Calculated properties

MnNb3O4 (Pm-3n) was studied in r²SCAN (remark: the magnetic order is undecided), where its site magnetic moment (max.) equals 3.55 Bohr magnetons, its magnetization equals 0.00 T and its magnitude of the spin polarization at the Fermi level equals 0.00 %.
Within r²SCAN+rVV10, Sc6CoTe2 (P-62m) (remark: the magnetic order is undecided) is found to have a site magnetic moment (max.) of 0.81 Bohr magnetons, a magnetization of 0.10 T, a magnitude of the spin polarization at the Fermi level of 11 % and an energy of the lowest non-ferromagnetic order relative to the ferromagnetic state of 1 meV per magnetic atom.
Within r²SCAN+rVV10, PbBi30TcSe40S8 (P1) (remark: the magnetic order is undecided) is found to have a site magnetic moment (max.) of 2.00 Bohr magnetons, a magnetization of 0.01 T and an energy of the lowest non-ferromagnetic order relative to the ferromagnetic state of -1 meV per magnetic atom.
Within r²SCAN, PrTiO3 (Pnma) (remark: 4f moments left out; the magnetic order is undecided) is found to have a site magnetic moment (max.) of 0.60 Bohr magnetons, a magnetization of 0.00 T and an energy of the lowest non-ferromagnetic order relative to the ferromagnetic state of -2 meV per magnetic atom. As measured, PrTiO3 (phase not stated) has an ordered moment of 1.35 μB (for Pr, 7 K, neutron diffraction) and a saturation moment per atom of 0.1 μB (4.2 K, net moment of non-collinear magnetic structure, magnetization).
Ru3Ge (P63/mmc) was studied in r²SCAN, where its site magnetic moment (max.) equals 0.67 Bohr magnetons, its magnetization equals 0.44 T, its magnitude of the spin polarization at the Fermi level equals 30 % and its energy of the lowest non-ferromagnetic order relative to the ferromagnetic state equals 27 meV per magnetic atom.
Within r²SCAN, Ca3V2H4Si2O8 (P-1) is found to have a site magnetic moment (max.) of 1.33 Bohr magnetons, a magnetization of 0.00 T and an energy of the lowest non-ferromagnetic order relative to the ferromagnetic state of -12 meV per magnetic atom.
Sc2Zr2Mn3Fe3Ru2 (P-6m2) was studied in r²SCAN, where its site magnetic moment (max.) equals 3.15 Bohr magnetons, its magnetization equals 0.55 T, its magnitude of the spin polarization at the Fermi level equals 6 % and its energy of the lowest non-ferromagnetic order relative to the ferromagnetic state equals -64 meV per magnetic atom.
Within r²SCAN, C15b CaMgNi4 is found to have a site magnetic moment (max.) of 0.39 Bohr magnetons, a magnetization of 0.19 T, a magnitude of the spin polarization at the Fermi level of 46 % and an energy of the lowest non-ferromagnetic order relative to the ferromagnetic state of 9 meV per magnetic atom.
Within r²SCAN, Ba24ThZr2RuO32 (P4/mmm) (remark: the magnetic order is undecided) is found to have a site magnetic moment (max.) of 2.13 Bohr magnetons, a magnetization of 0.04 T and an energy of the lowest non-ferromagnetic order relative to the ferromagnetic state of 0.0 meV per magnetic atom.
Ba2Nb4O7 (I4/mmm) was studied in r²SCAN (remark: the magnetic order is undecided), where its site magnetic moment (max.) equals 0.17 Bohr magnetons, its magnetization equals 0.02 T, its magnitude of the spin polarization at the Fermi level equals 62 % and its energy of the lowest non-ferromagnetic order relative to the ferromagnetic state equals 0.0 meV per magnetic atom.
SrCo2GeN (Cmcm) was studied in r²SCAN, where its site magnetic moment (max.) equals 1.28 Bohr magnetons, its magnetization equals 0.00 T, its magnitude of the spin polarization at the Fermi level equals 0.00 % and its energy of the lowest non-ferromagnetic order relative to the ferromagnetic state equals -95 meV per magnetic atom.
Mn5C2 (C2/c) was studied in r²SCAN, where its site magnetic moment (max.) equals 3.01 Bohr magnetons, its magnetization equals 0.20 T, its magnitude of the spin polarization at the Fermi level equals 13 % and its energy of the lowest non-ferromagnetic order relative to the ferromagnetic state equals -96.6 meV per magnetic atom.
Within r²SCAN+U, Sm2LuMnO6 (P21/c) (remark: 4f moments left out) is found to have a site magnetic moment (max.) of 3.36 Bohr magnetons, a magnetization of 0.00 T and an energy of the lowest non-ferromagnetic order relative to the ferromagnetic state of -1 meV per magnetic atom.
K3NaFeWO8 (P3m1) was studied in r²SCAN+U, where its site magnetic moment (max.) equals 1.43 Bohr magnetons, its magnetization equals 0.00 T and its energy of the lowest non-ferromagnetic order relative to the ferromagnetic state equals -1 meV per magnetic atom.
CoNi4BiSb4 (Cmcm) was studied in r²SCAN, where its site magnetic moment (max.) equals 0.84 Bohr magnetons, its magnetization equals 0.00 T, its magnitude of the spin polarization at the Fermi level equals 0.00 % and its energy of the lowest non-ferromagnetic order relative to the ferromagnetic state equals -10 meV per magnetic atom.
WCrCo2B2 (Pmn21) was studied in r²SCAN, where its site magnetic moment (max.) equals 1.89 Bohr magnetons, its magnetization equals 0.00 T, its magnitude of the spin polarization at the Fermi level equals 0.00 % and its energy of the lowest non-ferromagnetic order relative to the ferromagnetic state equals -72 meV per magnetic atom.